First-principles data

formula	space group	case	theory	result	lab value
Pb3GeSn2	P3m1	-	PBE	crystal density 6.835 g/cc; nearest-neighbor distance averaged over all atoms 2.845 Å; a-axis lattice constant 4.728 Å; lattice parameter c 11.69 Å; mean distance d_avg of the 4 nearest atoms from the Pb site 2.922 Å	-
ordered In0.2Sc0.8N	R3m	-	PBE	crystal density 4.056 g/cc; nearest-neighbor distance averaged over all atoms 2.118 Å; a-axis lattice constant 3.489 Å; lattice parameter c 42.48 Å; mean distance d_avg of the 4 nearest atoms from the Sc site 2.122 Å	-
Pt2MnGa	Fm-3m	-	PBEsol	crystal density 14.81 g/cc; nearest-neighbor distance averaged over all atoms 2.656 Å; a-axis lattice constant 6.134 Å; mean distance d_avg of the 8 nearest atoms from the Pt site 2.656 Å	a = 6.16 Å (L21, 298 K)
ordered In1.5Ga0.5NAs	P-4m2	-	PBEsol	crystal density 6.183 g/cc; nearest-neighbor distance averaged over all atoms 2.269 Å; a-axis lattice constant 3.805 Å; lattice parameter c 21.97 Å; mean distance d_avg of the 4 nearest atoms from the N site 2.194 Å	-
rock-salt AlAs	Fm-3m	-	PBEsol	crystal density 4.675 g/cc; nearest-neighbor distance averaged over all atoms 2.626 Å; a-axis lattice constant 5.251 Å; shortest distance between aluminum and a neighbouring atom 2.626 Å	AlAs (zincblende, F-43m): density 3.76 g/cm³
SrHF	F-43m	-0.75% biaxial strain in the (001) plane	PBEsol	crystal density 3.755 g/cc; nearest-neighbor distance averaged over all atoms 2.491 Å; min. Sr–1NN distance 2.491 Å; d_max from Sr to its first coordination shell 2.491 Å; ε⊥ (normal to the (001) plane) 0.525 %	-
Ba2ScNbO6	P4/mmm	-	r2SCAN	crystal density 6.002 g/cc; nearest-neighbor distance averaged over all atoms 2.173 Å; a-axis lattice constant 4.116 Å; lattice parameter c 8.305 Å; mean distance d_avg of the 12 nearest atoms from the Ba site 2.926 Å	-
LiCu3O2	R-3m	-	PBEsol	crystal density 5.109 g/cc; nearest-neighbor distance averaged over all atoms 1.820 Å; a-axis lattice constant 5.928 Å; lattice parameter c 7.356 Å; mean distance d_avg of the 2 nearest atoms from the Li site 1.812 Å	-